PBEsol gives Cr3Ge in Pm-3m (-2.25% (111) biaxial strain) a V/N of 11.6 Å³/atom.

PBE predicts that Sn3Si7 in Imm2 has a V/N of 24.7 Å³/atom.